Crystal, Space group, System, Theory, Result
C16H12N8S2, P-1, -, HSE06+D3, a-axis lattice constant 5.439 Å; b 7.800 Å; length of lattice vector c 9.751 Å; theoretical density 1.583 g/cm^3; ⟨d_NN⟩ 1.186 Å
monoclinic Ti₃V₂N₄, C2/m, at 12 GPa, r2SCAN, a-axis lattice constant 9.620 Å; b 2.906 Å; length of lattice vector c 7.266 Å; theoretical density 5.823 g/cm^3; ⟨d_NN⟩ 2.002 Å; shortest center-to-vertex distance in the V coordination polyhedron 1.947 Å